Q: What does HSE06 on r2SCAN geometries give for an O atom (bonded to 1 In, 1 Ga and 1 Zn; to 2 In, 1 Ga and 1 Zn without the defect; 2.40 Å from the defect) at an O vacancy holding one H (charge -1; as H on metal; the missing O was bonded to 1 In and 2 Zn; nearest metals Zn at 1.2 Å, In at 1.9 Å, Zn at 2.1 Å, Ga at 3.1 Å and Zn at 3.7 Å) in InGaZnO4 (amorphous, low density, 5.53 g/cm³) (remark: such values missed their lab check; a learned potential made the glass; metals trap two of the electrons, and in HSE06 such forms are almost never as stable as charge +1; includes a lasting rearrangement of the glass)?
A: The nuclear quadrupole coupling constant C_Q of ¹⁷O is 4.73 MHz.